With r²SCAN+rVV10, we obtain for triclinic RhY6Br10 (P-1, no. 2) an atomic volume of 30.7 Å³/atom.
With r2SCAN meta-GGA, we obtain for tetragonal YbK2P4O12 (I-4, no. 82) an electron DOS mass m_de of 0.58 m0, a CB effective density of states at room temperature of 1.1e+19 cm⁻³, a gap to the next-higher conduction band of 2.08 eV and an energy separation between the two highest valence bands of 0.01 eV.
With r²SCAN+rVV10, we obtain for RbLiTl2Se2 (Pmc21) a formation energy relative to the convex hull of 35 meV atom⁻¹, a cohesive energy of 2.97 eV/atom, a ρ of 6.11 g cm⁻³ and a SOC-corrected formation energy of -0.840 eV/atom.
With r²SCAN+rVV10, we obtain for hexagonal Tm5Sb3 (P63/mcm, no. 193) a nearest-neighbour Tm–Sb distance of 2.99 Å and a Tm–Tm nearest-neighbor distance of 3.07 Å.
Calculations on LaGe3N5 (P212121) with r2SCAN meta-GGA yield an energy separation between the two highest valence bands of 0.00 eV.
With r2SCAN meta-GGA, we obtain for SrPb2PuO6 (C2/m) a formation energy relative to the convex hull of 61 meV atom⁻¹, a cohesive energy of 5.03 eV/atom, a ρ of 8.17 g cm⁻³ and a SOC-corrected formation energy of -2.249 eV/atom.
With r2SCAN meta-GGA, we obtain for tetragonal ordered VFeCoGa0.5Al0.5 (P-4m2, no. 115) an electric field gradient V_zz at Ga of -0.34 ×10²¹ V/m², a (V_xx − V_yy)/V_zz at the Ga site of 0.58, an abs(C_Q) for Ga of 1.39 MHz, a highest Ga NQR frequency of 0.733 MHz, an electric field gradient V_zz at Al of 0.04 ×10²¹ V/m² and a (V_xx − V_yy)/V_zz at the Al site of 0.22.
With r²SCAN+U shifted to the HSE06 gap, we obtain for monoclinic Cr2CoBaO8 (C2/m, no. 12) a n(589 nm, E ⊥ ab) of 2.18, a real part of the refractive index for E ∥ b at 589 nm of 2.27 and a refractive index n along [100] at λ = 589 nm of 2.28.
With r2SCAN meta-GGA, we obtain for hexagonal AlCoY (P-62m, no. 189) an atomic volume of 18.1 Å³/atom.
Calculations on tetragonal UNa4S5 (I4/m, no. 87) with r2SCAN meta-GGA yield an average net Bader charge per Na atom of 0.86 e, an average net Bader charge per U atom of 2.20 e and an average net Bader charge per S atom of -1.13 e.
Calculations on triclinic C5H6N2O2S (P-1, no. 2) with r²SCAN+rVV10 yield an electron DOS mass m_de of 4.6 m0, a CB effective density of states at room temperature of 2.5e+20 cm⁻³, a gap to the next-higher conduction band of 0.07 eV, an effective hole mass of 3.2 m0, a hole DOS mass m_dh of 5.4 m0 and a VB effective density of states at room temperature of 3.1e+20 cm⁻³.
Calculations on Fe5Si3 (Im-3m) with r2SCAN meta-GGA yield a CIELAB lightness L* of 79, a CIELAB a* of 3, a CIELAB b* of 2 and a CIE 1976 a,b chroma of 3.
Calculations on rhombohedral ZnDyPO (R-3m, no. 166) with r2SCAN meta-GGA yield a bulk modulus divided by modulus of rigidity of 1.76, a speed of sound (longitudinal) of 5.29 km s⁻¹, a transverse elastic wave velocity v_t of 3.01 km s⁻¹, an average speed of sound of 3.35 km s⁻¹, a Debye temperature θ_D of 393 K and a minimal lattice thermal conductivity (k_min) of 0.98 W/mK.
Calculations on RbKOsCl6 (P312) with r²SCAN+rVV10 yield an electric field gradient V_zz at Rb of -0.49 ×10²¹ V/m², a (V_xx − V_yy)/V_zz at the Rb site of 0.52, an abs(C_Q) for Rb of 1.58 MHz, a highest Rb NQR frequency of 0.826 MHz, an electric field gradient V_zz at K of 1.64 ×10²¹ V/m² and a (V_xx − V_yy)/V_zz at the K site of 0.21.
With r²SCAN+rVV10, we obtain for rhombohedral CH3O4PZn (R-3, no. 148) an effective mass of electrons of 1.10 m0.
With r²SCAN+rVV10 shifted to the HSE06 gap, we obtain for orthorhombic VK3Te2Se2 (Fmm2, no. 42) a refractive index n along [100] at λ = 589 nm of 2.94, a real part of the refractive index for E ∥ b at 589 nm of 3.07 and a n_c(589 nm) of 3.22.
Calculations on rhombohedral AlPd4MgLi2 (R-3m, no. 166) with r2SCAN meta-GGA yield a real part of the dielectric function at 633 nm of -9.8 and an ε″(633 nm) of 13.
With r2SCAN meta-GGA, we obtain for monoclinic Zn11PtY (C2/m, no. 12) an imaginary part of the interband dielectric function at 3 eV of 17 and an imaginary part of the interband dielectric function at 5 eV of 6.1.
Calculations on SrCa2SnBr8 (P2/m) with r²SCAN+rVV10 yield an electron effective mass along [101] of 0.33 m0 and a m_e* at 2° from [10−1] of 22 m0.
Calculations on cubic Zn4LaCa (F-43m, no. 216) with r2SCAN meta-GGA yield a ħω_p of 4.27 eV, a root mean square (RMS) electron velocity on the Fermi surface of 5.73 ×10⁵ m/s and a bulk resistivity × electron mean free path of 15.8 ×10⁻¹⁶ Ω m².
Calculations on Sr2MnNbO6 (C2/c) with r²SCAN+U yield an effective mass of electrons of 1.20 m0.
Calculations on monoclinic Rb2CsBAs2 (C2/c, no. 15) with HSE06 hybrid DFT yield a computed E_g^dir of 2.57 eV and a computed band gap with SOC of 2.10 eV.
With r²SCAN+rVV10, we obtain for Fr2PuO2Cl4 (C2/m) a hole effective mass along the b axis of 2.3 m0, an effective mass of holes at 29° to the ab-plane normal of 5.7 m0 and a m*_h (5° off [10−1]) of 9.4 m0.
With r²SCAN+rVV10, we obtain for monoclinic PtCu2F6 (C2/c, no. 15) a rigidity modulus of 19.5 GPa, an elastic modulus of 53.0 GPa, a Poisson ratio (ν) of 0.36, a ρ of 6.52 g cm⁻³, a hydrostatic bulk modulus of 57.4 GPa and an elastic anisotropy (universal index) of 3.7.
With r2SCAN meta-GGA, we obtain for tetragonal In3AgY (I4mm, no. 107) a reflectivity for light of wavelength 450 nm of 64 %, a reflectivity for light of wavelength 550 nm of 63 %, a reflectivity for light of wavelength 633 nm of 62 % and a reflectivity for light of wavelength 650 nm of 63 %.
With r²SCAN+rVV10, we obtain for orthorhombic MnCaBaTe3 (Cmcm, no. 63) a computed hydrostatic deformation potential of the lowest direct gap (dE/d ln V) of 1.85 eV, a slope of ln(magnetic moment) vs. ln(volume) of 0.07 and a hydrostatic bulk modulus of 30.5 GPa.
Calculations on TiVMnFe (P4mm) with r2SCAN meta-GGA yield an elastic constant C11 of 207 GPa, an elastic constant C12 of 45.3 GPa, an elastic constant C13 of 37.1 GPa, an elastic constant C33 of 152 GPa, an elastic constant C44 of 76.9 GPa and an elastic constant C66 of 71.9 GPa.
With r²SCAN+rVV10, we obtain for orthorhombic Sc5BiTe4 (Immm, no. 71) a N(E_F) with SOC of 0.66 per eV per atom.
Calculations on tetragonal Ir2LaGe (I41/amd, no. 141) with r2SCAN meta-GGA yield a real part of the dielectric function at 633 nm of 7.1 and an ε″(633 nm) of 22.
With r²SCAN+U, we obtain for monoclinic Pb2NiP2O8 (P21/c, no. 14) an elastic constant C11 of 113 GPa, an elastic constant C12 of 46.9 GPa, an elastic constant C13 of 41.7 GPa, an elastic constant C22 of 130 GPa, an elastic constant C23 of 54.3 GPa and an elastic constant C33 of 111 GPa.
Calculations on monoclinic ZrTeS (C2/m, no. 12) with r²SCAN+rVV10 yield an average Bader volume of Zr of 13.6 Å^3, an average Bader volume of Te of 40.2 Å^3 and an average Bader volume of S of 28.3 Å^3.
Calculations on V2NiPt3 (Cmmm) with r2SCAN meta-GGA yield an abs(C_Q) for Ni of 7.40 MHz and a highest Ni NQR frequency of 3.90 MHz.